Calculated properties

Q: What does r2SCAN+rVV10 give for bulk wurtzite Al0.75Sc0.25N (ordered alloy with zigzag chains of the rarer cation, stress-free) (remark: not checked against measurements)?
A: The spontaneous polarization normal to (0001) (counted from the layered hexagonal structure) is 117.3 μC/cm².

Task: estimate the r2SCAN result for a carbon–silicon defect pair (C_O–Si_Al) in alpha-Al2O3 (charge -3, C1 symmetry, atom: the defect's Si, with 1 C and 2 O as neighbours).
Answer: highest local vibrational mode (LVM) frequency with only this atom allowed to move 658 1/cm, Einstein wavenumber along the intermediate principal axis (all other atoms fixed) 476 1/cm and Einstein wavenumber along the softest principal axis (all other atoms fixed) 470 1/cm

Q: What does optB88-vdW//rev-vdW-DF2 give for the reaction Ru(OH)* → Ru* + OH* on Ru/Si-terminated CsCl-type RuSi(110) (remark: the same calculation in rev-vdW-DF2 missed its lab check; the surface itself rearranges)?
A: The Ea from the adsorbed reactant is 0.66 eV.

Task: estimate the LAK on r2SCAN geometries result for an O atom (bonded to 2 In and 1 Ga at 1.89 to 2.11 Å) in amorphous In-Ga-Zn oxide (In:Ga:Zn = 1:1:2) (defect-free, quenched sample 3) (remark: such values missed their lab check; a learned potential made the glass).
Answer: ¹⁷O C_Q 5.25 MHz

Task: estimate the RPBE//rev-vdW-DF2 result for Pt(CH2CHCH2)2 on the silicon-terminated PtSi(011) surface, Miller index referred to axes b < a < c (remark: the same calculation in rev-vdW-DF2 missed its lab check on binding energies).
Answer: harmonic Gibbs free energy of adsorption at 10 Pa and 200 °C -1.01 eV, harmonic Gibbs free energy of adsorption at 10 Pa and 300 °C -0.73 eV and harmonic Gibbs free energy of adsorption at 10 Pa and 400 °C -0.45 eV

Task: estimate the r2SCAN+rVV10 result for the polar Pca2₁ phase of ZrO2 with 6.25 cat.% Ti (film constrained in plane to the (001) net of the polar phase, biaxially strained by 0%, own lowest-energy orientation, alloy modeled by one Zr30Ti2O64 SQS) (remark: not checked against measurements).
Answer: smallest of the three pseudocubic lattice parameters 5.040 Å, second-longest pseudocubic lattice parameter 5.069 Å and largest pseudocubic lattice parameter 5.264 Å

Task: estimate the ωB97M-V//ωB97X-D3(BJ) result for gaseous SiI(OMe)3 (name: iodotrimethoxysilane) (remark: not checked against measurements).
Answer: vertical IP 9.50 eV and adiabatic ionization potential 8.91 eV

Q: What does r2SCAN (VASP) give for nitrogen on a phosphorus site at a coherent twin boundary (CTB) on (111) in InP [F-43m] (ortho-twin, in the 0 charge state)?
A: The defect relaxation volume away from the fault, in the bulk-like region is -24.9 Å3.

Task: estimate the r2SCAN+rVV10 result for the band of the bend of SiH bonded to three C (10 modes per cell) at the reacting site before the step Si-H* + HfCl4 → Si-HfCl3* + HCl on 4H-SiC(0001), with one H on each top Si atom (1.0 nm² cell).
Answer: lowest harmonic normal-mode frequency within the band 772 1/cm and harmonic wavenumber of the highest mode in the band 817 1/cm

Q: What does ωB97M-V/SMD//B3LYP-D4 give for the second transition state in the aqueous cleavage of the Sn-O bond of Sn(CH3)(OH)2-OSn(OH)2CH3 (a cluster model of a tin-oxo resist) by F⁻ (3 further explicit waters, etchant at 1 mol/L, a path on which the metal first binds the new group; at this point: Sn-O breaks)?
A: The Wiberg index of the scissile Sn–O bond to the leaving group is 0.06, the IAO partial charge of the central Sn is 1.85 e and the intrinsic atomic orbital (IAO) charge of the departing oxygen is -0.94 e.

Q: What does HISS give for substitutional N at the O site in a-InGaZnO with In:Ga:Zn = 2:2:1 (O position with first-shell In at 2.04, 2.06, 2.07 Å in the undefected host, EF at the CB minimum, (1/2)N2 and (1/2)O2 as energy references) (remark: a learned potential made the glass; not checked against measurements, and a related check on crystals missed; a single hole may be bound too weakly; one site in one model)?
A: The formation energy in charge state 0 is 4.96 eV.

Task: estimate the HSE06 on r2SCAN+rVV10 geometries result for polar orthorhombic (Pca21) HfO2 with Si on 6.25% of the cation sites ((111) film at 0% biaxial strain, one quasi-random Hf30Si2O64 cell, uniform polarization reversal with the polar and spacer layers swapping roles) (remark: not checked against measurements; may be too low, as this method's own top may lie elsewhere; another path to the same state is lower).
Answer: polarization reversal barrier 10.4 meV per formula unit

Q: What does HSE06 give for an aluminum atom occupying a hafnium lattice site (Al_Hf) in monoclinic HfO2 (charge +1, spin 1, about C1 symmetry, nucleus: O with 3 Hf at 2.03 to 2.18 Å, 2.71 Å from the atom with the most spin) (remark: a lower, rearranged state exists; the sign means little, as η is near 1)?
A: The nuclear quadrupole coupling constant of ¹⁷O is 1.28 MHz and the quadrupole asymmetry parameter is 0.99.

Task: estimate the LC-ωPBE-D3(BJ)/SMD//B3LYP-D4 result for the aqueous cleavage of the Si-O bond of C6H18O3Si3 (SMILES C[Si]1(C)O[Si](C)(C)[O:2][Si:1](C)(C)O1, between its mapped atoms) by acid hydrolysis with H3O⁺ (3 further explicit waters, etchant at 1 mol/L, associative path) (remark: this method missed its lab check; probably too high, as the hydronium must stay beside the bond).
Answer: ΔG(separated reactants → reactant complex) at 25 °C 31.3 kJ/mol, ΔG‡(TS1) vs. separated reactants (Si–O formation + H transfer, 25 °C) 93.2 kJ/mol, ΔG for forming the first intermediate, an adduct, from the separate reactants at 25 °C 86.1 kJ/mol, relative Gibbs energy of the adduct INT2 (25 °C, separated reactants as zero) 84.5 kJ/mol, free-energy change from the separated reactants to the second transition state (Si–O bond scission accompanied by hydrogen transfer) at 25 °C 88.6 kJ/mol and free energy of the product complex with respect to the isolated reactants at 25 °C 44.7 kJ/mol

Task: estimate the r2SCAN+rVV10 result for the tetragonal (P42/nmc) phase of HfO2 doped with Ca on 3.12% of cation sites, with 1.56% of the O sites vacant for charge compensation (film constrained in plane to the (111) net of the polar phase, biaxially strained by -3%, own lowest-energy orientation, alloy modeled by one Hf31CaO63 SQS) (remark: this method missed its lab check; the tetragonal cell is distorted, and is tetragonal only on average).
Answer: mean static relative permittivity at constant strain 22.9, strain-clamped static relative permittivity normal to the film, c axis at about 55° to the normal 23.3, lowest principal static dielectric constant at constant strain 16.2, intermediate principal value of the clamped static dielectric tensor 25.2 and largest principal low-frequency dielectric constant, clamped (fixed strain) 27.2

Q: What does rev-vdW-DF2 give for the reaction CH3NC(CH3)NCH* → CH3NC(CH3)NC* + H* on Co/Si-terminated CoSi(100) (remark: not checked against measurements)?
A: The reaction energy relative to isolated adsorbed species, without coadsorbate interactions is 0.55 eV.

Q: What does harmonic transition-state theory on optB88-vdW//rev-vdW-DF2 give for the bond-breaking step that turns adsorbed CH3CH(CH2)CH2 into adsorbed CH3C(CH2)CH2 plus hydrogen adatom on Al/Ir-terminated IrAl(110) (remark: the same calculation in rev-vdW-DF2 missed its lab check on barriers)?
A: The log₁₀ of the forward rate constant kf (s⁻¹) at 200 °C is 4.0, the log₁₀ of the forward rate constant kf (s⁻¹) at 300 °C is 5.5, the log₁₀ of the forward rate constant kf (s⁻¹) at 400 °C is 6.5 and the base-10 logarithm of the per-site reverse rate constant in s⁻¹ at 300 °C and unit coverages is -0.4.

Task: estimate the r2SCAN result for substitutional S on the N site at the (11-20) prismatic stacking fault in AlN [P6_3mc] (displacement vector 1/2[1-101], charge state +1) (remark: not checked against measurements).
Answer: segregation energy at the site closest to the fault plane (negative = bound) -0.423 eV

Q: What does PBE0-D3(BJ)//ωB97X-D3(BJ) give for the gas-phase dissociative ionization e⁻ + SnH3Me → SnH2Me⁺ + H + 2 e⁻ (remark: not checked against measurements)?
A: The thermochemical onset at 0 K is 10.22 eV.

Q: What does ωB97M(2)//PBE0-D3(BJ) give for the gas-phase reaction TaCl4(OMe) → TaHCl4 + HCHO (remark: not checked against measurements)?
A: The 298 K reaction enthalpy is 242.4 kJ/mol.

Task: estimate the PBE0-D3(BJ) result for the gas-phase reaction AlF → Al + F.
Answer: interatomic distance from aluminum to the fluorine atom of the leaving ligand in the reactant 1.666 Å, total WMBO to the leaving ligand 0.71, relaxed bond stiffness (inverse compliance) of the bond being cleaved 398 N/m, sum of Bader atomic charges over the leaving ligand in the reactant -0.92 e and unrelaxed electronic dissociation energy 652 kJ/mol

Q: What does r2SCAN with HSE06 band edges + a polaron self-interaction correction give for a calcium atom occupying an indium lattice site (Ca_In) in ordered In0.125Al0.875N [Cm] (ordered alloy, chemical potentials vs. elemental references: -2.43 eV (Ca), 0 eV (In)) (remark: not checked against measurements)?
A: The formation energy in the 0 charge state with the Fermi level at the valence band maximum is 3.27 eV.

Q: What does RPBE//rev-vdW-DF2 give for MoOF4(ads) → MoF4(ads) + O(ads) on Mo(110) at an O precoverage of 8.0 nm⁻² (1.12 nm² surface supercell) (remark: the layer rearranges into a higher form than its reference, and a lower one may exist)?
A: The Ea from the adsorbed reactant is 0.01 eV, the reverse barrier referenced to the products adsorbed separately is 0.67 eV, the transition-state energy relative to the gas-phase reactant is -0.44 eV and the change in apparent activation energy relative to the clean surface, both measured from the gas phase is 1.47 eV.

Q: What does LAK on r2SCAN geometries give for an O atom (neighbours In at 2.08 Å (which has 5 O), In at 2.16 Å (6 O), In at 2.19 Å (5 O), In at 2.33 Å (6 O); 2.54 Å from the defect) at an O vacancy (charge 0; the missing O was bonded to 3 In and 1 Zn; nearest metals Zn at 1.6 Å, In at 2.0 Å, In at 2.2 Å, In at 2.4 Å and In at 3.6 Å) in amorphous In-Ga-Zn-O (In:Ga:Zn = 5:1:3) (remark: such values missed their lab check; a learned potential made the glass; it may ionize in a larger cell; the sign means little, as η is near 1)?
A: The ¹⁷O C_Q is -2.39 MHz and the η (EFG) is 0.99.

Q: What does ωB97M-V//ωB97X-D3(BJ) give for the gas-phase dissociative electron attachment e⁻ + Hf(MeCp)2Me(OMe) → Hf(MeCp)2Me + OCH3⁻ (remark: not checked against measurements)?
A: The thermochemical onset at 0 K is 3.16 eV.

Task: estimate the r2SCAN result for O substituting for Al in an off-center position in AlPt [P2_13] (remark: not checked against measurements).
Answer: ΔEf relative to the most stable O site (Pt-rich limit set by E_f = 0 for a native defect) 0.73 eV, ΔEf relative to the most stable O site (Al-rich limit set by E_f = 0 for a native defect) 4.68 eV and ΔEf relative to the most stable O site (midpoint chemical potentials) 2.70 eV

Q: What does RPBE//rev-vdW-DF2 give for the reaction SiF2I2* → SiF2I* + I* on Si-terminated MnP-type RhSi(011) (axes b < a < c)?
A: The transition-state energy relative to the gas-phase reactant is 0.51 eV.

Task: estimate the ωB97X-D3(BJ) result for gaseous Ti(NH2)3(NMe2)⁺ (doublet, cation of: triamido(dimethylamido)titanium).
Answer: zero-point energy correction 4.234 eV

Task: estimate the LC-ωPBE-D3(BJ)/SMD//B3LYP-D4 result for aqueous Si–N hydrolysis of the Si(NH2)2F-NHSiH3 cluster model of SiN_x with water as the attacking species (neat H₂O, associative path, 6 added explicit H₂O) (remark: this method missed its lab check).
Answer: ΔG(separated reactants → reactant complex) at 25 °C 13.2 kJ/mol, G_rel of the 1st TS (forming Si–O bond, 25 °C, zero at separated reactants) 44.0 kJ/mol, ΔG for forming the first intermediate, an adduct, from the separate reactants at 25 °C 33.0 kJ/mol, relative Gibbs energy of the adduct INT2 (25 °C, separated reactants as zero) 51.8 kJ/mol, Int3 adduct free energy vs. free reactants (25 °C) -35.5 kJ/mol and ΔG_TS4 relative to the sum of the isolated reactants (H transfer, T = 25 °C) 20.4 kJ/mol

Q: What does LDA give for polar orthorhombic (Pca21) Hf0.5Zr0.5O2 with Ga on 6.25% of the cation sites, Sc on 6.25% of the cation sites and compensating vacancies on 3.12% of the O sites (stress-free, one quasi-random Hf14Zr14Ga2Sc2O62 cell) (remark: not checked against measurements; a more distorted form of the stress-free polar phase is lower)?
A: The Hill bulk modulus, BH is 188 GPa and the GH is 89 GPa.

Q: What does LC-ωPBE-D3(BJ)/SMD//B3LYP-D4 give for hydrolytic cleavage of the germanium–oxygen bond of the GeO2 model compound Ge(OH)2F-OGe(OH)3 by H3O⁺ in aqueous acid (microsolvated by 3 extra waters, 1 mol/L etchant, associative route) (remark: this method missed its lab check; probably too high, as the hydronium must stay beside the bond)?
A: The ΔG(separated reactants → reactant complex) at 25 °C is 27.7 kJ/mol, the G_rel of the 1st TS (forming Ge–O bond, 25 °C, zero at separated reactants) is 47.4 kJ/mol, the ΔG for forming the first intermediate, an adduct, from the separate reactants at 25 °C is 27.5 kJ/mol, the relative Gibbs energy of TS2 (hydrogen transfer, 25 °C, separated reactants as zero) is 40.7 kJ/mol, the relative Gibbs energy of the adduct INT2 (25 °C, separated reactants as zero) is 38.8 kJ/mol and the Int3 adduct free energy vs. free reactants (25 °C) is 35.3 kJ/mol.

Q: What does r2SCAN+rVV10 give for the reaction BH2* → BH* + H* (decomposition of an adsorbed fragment; the group's H moves to a surface Si atom that is three or more bonds from its site, and its B atom bonds to a surface Si atom that is two bonds from its site) at the two atoms of one dimer (Si-BH2 and Si-H) on otherwise clean Si(001)-2×1 with its in-plane lattice constant strained by −1.5% (surface cell area 2.29 nm²) (remark: this method missed its lab check on barriers; a lower path may exist; a state with two lone dangling bonds may have a lower, spin-polarized form; the surface rearranged as it relaxed)?
A: The forward barrier from the beginning of the reaction path is 1.88 eV and the ΔE‡_rev is 2.42 eV.